DFT results

Task: estimate the optB88-vdW result for a Hf-for-Cu substitution in SnCu3 (P63/mmc, #194) (1-in-18 replacement).
Answer: D(E) averaged from about 0.4 eV below to about 0.4 eV above EF 0.289 states/eV per atom

Task: estimate the r2SCAN result for HfSc3N4 (Cmmm, #65).
Answer: D(E) averaged from about 0.4 eV below to about 0.4 eV above EF 0.156 states/eV per atom

Q: What does r2SCAN give for Lu substituting for Ti (11-fold site) in Ti2Sn (P63/mmc) (8.33% Lu) (remark: doubtful: the average over energy may be far from the value at the Fermi level itself, and can even change the other way)?
A: The D(E) averaged from about 0.4 eV below to about 0.4 eV above EF is 0.857 states/eV per atom.

Q: What does HSE06 give for a Sb-for-Ge substitution in C38-type AlMnGe (1-in-8 replacement)?
A: The D(E) averaged from about 0.4 eV below to about 0.4 eV above EF is 0.307 states/eV per atom, the near-EF spin polarization is -17.45 %, the total spin magnetic moment of the cell is 29.56 μ_B and the largest local magnetic moment (spin contribution) is 3.943 μ_B.

Q: What does LAK give for rock-salt ZrC (Fm-3m)?
A: The D(E) averaged from about 0.4 eV below to about 0.4 eV above EF is 0.136 states/eV per atom.

Q: What does r2SCAN+D4 give for a neutral vacant Ag site in In8AgCa2 (P4/mmm, #123) (44-atom supercell)?
A: The D(E) averaged from about 0.4 eV below to about 0.4 eV above EF is 0.415 states/eV per atom.

Task: estimate the SG4 result for a neutral vacant In site (site 3 of 5) in In7Sr2Ge (P-4m2, #115) (30-atom supercell).
Answer: D(E) averaged from about 0.4 eV below to about 0.4 eV above EF 0.408 states/eV per atom

Q: What does r2SCAN give for InZr2N MAX phase?
A: The D(E) averaged from about 0.4 eV below to about 0.4 eV above EF is 0.388 states/eV per atom.

Q: What does r2SCAN give for an Al-for-Sn substitution in BiSnAu (P3m1, #156) (1-in-9 replacement)?
A: The D(E) averaged from about 0.4 eV below to about 0.4 eV above EF is 0.481 states/eV per atom.

Q: What does PBEsol give for Pt3Pd5Si (Imm2, #44)?
A: The D(E) averaged from about 0.4 eV below to about 0.4 eV above EF is 0.978 states/eV per atom.

Q: What does r2SCAN give for Zn2PdMg5 (Fmmm, #69)?
A: The D(E) averaged from about 0.4 eV below to about 0.4 eV above EF is 0.303 states/eV per atom.

Task: estimate the LDA result for NiCuYBaO5 (P4mm, #99).
Answer: D(E) averaged from about 0.4 eV below to about 0.4 eV above EF 0.435 states/eV per atom